We ran r2SCAN+rVV10 on rhombohedral barium cerium oxide Ba4CeO6 in R-3c and found that its net spin moment is 0.00 μB per atom.

We ran r2SCAN on tetragonal niobium germanide Nb3Ge2 in P4/mbm and found that its average volume per atom is 16.7 Å³ per atom.